DFT-r2SCAN run on Pt4CrCa2Ge3 [P-4m2] finished: E_f = -0.78 eV atom⁻¹
DFT-r2SCAN run on Ir3S4 [C2/m] finished: E_f = -0.47 eV atom⁻¹